First-principles data

HfAg2Se3 (Imm2) | rev-vdW-DF2 (remark: without LO-TO splitting) | ω_max(Γ): 247 cm⁻¹
CoZr2 (I4/mcm) | HSE06 (remark: without LO-TO splitting) | ω_max(Γ): 212 cm⁻¹
Ba2Mg2SeS3 (Pmm2), +1% uniaxial strain along [001] | r2SCAN | lattice parameter along the a axis: 4.271 Å | cell parameter along the b axis: 5.085 Å | cell parameter along the c axis: 9.728 Å | mass density: 3.917 g/cm^3 | ⟨d_NN⟩: 2.707 Å | shortest bond length from Mg to its first coordination sphere: 2.495 Å
CuLa2Sr (P4mm) | PBEsol | bulk resistivity at room temperature: 84 μΩ-cm
La2TeSeH2 (P-6m2) | PBEsol | B_0: 73 GPa
Sn3SeS5 (P3m1), -0.75% isotropic strain within the (0001) plane | rVV10 | E_strained − E_unstrained: 1.086 meV per atom | mean in-plane stress σ_∥ (positive = tensile): -0.974 GPa
CrSe2 (Cmcm) | r²SCAN+rVV10 | highest zone-center phonon frequency of the computed cell: 324.0 cm⁻¹ | largest single-site spin moment (m_max): 2.364 Bohr magnetons
Al2AgLiSe4 (I-4) | HSEsol | calculated E_g: 3.1 eV